Formula  Functional  non-pairwise share of the interaction [%]  Minimum energy to detach one molecule from the cluster [kJ mol⁻¹]
calculated (HF)$_{2}$(HBr)$_{3}$ structure  counterpoise-corrected MP2/CBS with CCSD(T) correction for pairs  37.0  24.2